Computed values

At the DFT-HSE06 level, C5H12F5N2P [Cc] shows a calculated lowest direct bandgap of 5.02 eV and a calculated band gap with SOC of 4.94 eV.
At the DFT-HSE06 level, CuS2O5 [C2/c] shows a calculated lowest direct bandgap of 3.16 eV.
According to DFT-HSE06, UBrF2 [Cmcm] has a calculated lowest direct bandgap of 3.29 eV.
At the DFT-HSE06 level, Ag3(AsF6)Br2 [C2/m] shows a calculated lowest direct bandgap of 2.97 eV and a calculated band gap with SOC of 2.95 eV.